[r²SCAN] CuAsP (P21/c, #14): cell volume per atom = 17.8 Å^3/atom
[r²SCAN] Zn3TeO6 (zinc orthotellurate) (R3, #146): zero-frequency permittivity ε(0) used in polaron modelling = 15.7
[r²SCAN] SrRu2P2 (I4/mmm, #139): cell volume per atom = 18.4 Å^3/atom
[r²SCAN+rVV10] LiLuTe2 (P3m1, #156): net magnetic moment μ = 0.00 μ_B/atom
[phonons alone in r²SCAN, at 300 K] LiPtH2 (P4/mmm, #123): electron mean free path λ at 300 K (r2SCAN) = 27.7 nm
[r²SCAN+rVV10] LuOBr (lutetium oxybromide) (P4/nmm, #129): formation energy = -3.18 eV/atom
[r²SCAN+rVV10] BaPb3Se4 (Pm-3m, #221): density ρ = 7.24 g/cm³, E_compound − E_competing phases = 23 meV/atom, cohesive energy = 3.85 eV/atom
[at 0 K, r²SCAN] BaI2 (barium iodide) (Pmn21, #31): largest clamped electro-optic coefficient = 4.74 pm/V, largest n³r at constant strain = 29.8 pm/V, max. n³r^S/ε (ε parallel to the field) = 4.31 pm/V